The reaction SiH3(NSi2H6) → SiH3* + NSi2H6* on bare TiN(100) (1.16 nm² cell, gas at 10 Pa) was studied in transition-state theory on r2SCAN+rVV10 (remark: this method missed its lab check on sticking probabilities; from a constrained structure, not a true saddle; with estimated vibrations), where its log10 of the prefactor of the reaction from the adsorbed state in s⁻¹ (250 °C) equals 13.1 and its log10 of the rate constant of the reaction from the adsorbed state in s⁻¹ (250 °C) equals 12.0.

Within transition-state theory on optB88-vdW//r2SCAN+rVV10, tetrakis(dimethylamido)hafnium adsorbed on a full inhibitor layer of dichlorodimethylsilane (bound by SiMe2Cl2 + H* → SiC2H6Cl* + HCl; 3.3 per nm²), less one molecule per cell, on amorphous HfO2 with 6.7 OH per nm² (1.19 nm² cell) (remark: not checked against measurements; one patch of a glass that a learned potential made; with estimated vibrations) is found to have a Arrhenius activation energy of molecular desorption (250 °C) of 0.88 eV, a log10 of the rate constant of molecular desorption in s⁻¹ (150 °C) of 8.6, a log10 of the rate constant of molecular desorption in s⁻¹ (250 °C) of 10.6 and a log10 of the rate constant of molecular desorption in s⁻¹ (350 °C) of 12.0.